DFT results

r²SCAN, Reuss's bound at 300 K gives cubic TaRe (space group Pm-3m) a B_R (300 K, r2SCAN) of 292 GPa. r²SCAN predicts that orthorhombic ZrCu2Be3 (space group Cmmm) has a density of 5.87 g/cm^3, an energy relative to competing phases of 36 meV/atom, an E_coh of 4.36 eV per atom and a total density of states (TDOS) at E_F of 0.46 per eV per atom. r²SCAN gives orthorhombic V2B3 (space group Cmcm) a photon-energy span of the hyperbolic band of 0.00 eV, a CIE 1976 a,b chroma of 1, a L* value of 77, a colour coordinate a* of 1, a CIE 1976 colour parameter b* of 1 and a minimum plasma energy over polarizations of 4.10 eV. r²SCAN predicts that trigonal LuCuSeS (space group P3m1) has a density of states effective mass of holes m_dh of 0.968 mₑ and a vertical energy spacing from the valence band edge to the next band below of 0.00 eV.